According to RPA@PBEsol, CoNi5Al2 [I4/mmm] (remark: doubtful: it includes the strain energy of another functional's geometry) has an E_f of -0.35 eV atom⁻¹.
At the HSE06 level, Ti2GaAl3 [Cmmm] (remark: doubtful: it includes the strain energy of another functional's geometry) shows an E_f of -0.49 eV atom⁻¹.
At the GGA-PBEsol level, Mg2Ni4As3P [Amm2] shows an E_f of -0.40 eV atom⁻¹.
At the r²SCAN level, CaAgAsO4 [I-4] shows an E_f of -1.73 eV atom⁻¹.
At the MACE-MPA-0 (machine-learned potential) level, CdYAl [P6_3/mmc] shows an E_f of -0.39 eV atom⁻¹.
At the r²SCAN level, TaAsP [P4/nmm] shows an E_f of -0.47 eV atom⁻¹.
At the r²SCAN level, Mg2Hg2S3Se [R3m] shows an E_f of -0.92 eV atom⁻¹.
According to GGA-PBEsol, RbAgCaH4 [I4mm] has an E_f of 0.02 eV atom⁻¹.
At the GGA-PBEsol level, TiPtCu2 [I4/mmm] shows an E_f of -0.44 eV atom⁻¹.
At the r2SCAN+rVV10 level, CaIrGaMg [R3m] (remark: doubtful: it includes the strain energy of another functional's geometry) shows an E_f of -0.40 eV atom⁻¹.
According to AM05, CuAgCl2 [P-4m2] has an E_f of -0.34 eV atom⁻¹.
At the r2SCAN+D3(BJ) level, MgSnO3 [P2_1/m] shows an E_f of -2.12 eV atom⁻¹.
According to SCAN+rVV10, AgCuHgSnS4 [I-4] has an E_f of -0.35 eV atom⁻¹.
According to r²SCAN, LaRh2AsP [I4mm] has an E_f of -1.10 eV atom⁻¹.
At the GGA-PBEsol level, fluorite CdF2 [Fm-3m] shows an E_f of -2.17 eV atom⁻¹. Measurements on it find a formation enthalpy of -700.4 kJ/mol, or -2.42 eV/atom (C1 (fluorite), 298.15 K).
At the GGA-PBEsol level, In6PAs5 [P-4m2] shows an E_f of -0.19 eV atom⁻¹.